Calculated properties

| Compound | Symmetry | Case | Functional | Result |
|---|---|---|---|---|
| hexagonal Ga4SiC4 | P6_3mc | +0.75% biaxial strain in the (0001) plane | PBEsol | calculated Eg 0.71 eV |
| Hf2Ti2S5Se3 | Pm | - | r²SCAN+D3(BJ) | calculated minimum direct energy gap 0.211 eV |